First-principles data

BaPd2PtIn4 (R-3m) / r²SCAN / enthalpy of formation -0.6 eV atom⁻¹
Pt3As2 (C2/c) / HSE06 / theoretical E_g (with SOC) 0.00 eV
SrMg2Ni2 (I4/mmm) / r²SCAN / absolute value of eQV_zz/h at the magnesium nucleus 1.30 MHz / highest Mg NQR frequency 0.391 MHz / nickel electric field gradient (V_zz) 1.54 ×10²¹ V/m² / η_Q(Ni) 0.00 / absolute value of eQV_zz/h at the nickel nucleus 6.05 MHz / highest Ni NQR frequency 3.02 MHz
Zr3NbSb (C2/m) / r²SCAN / V/N 22 Å³ per atom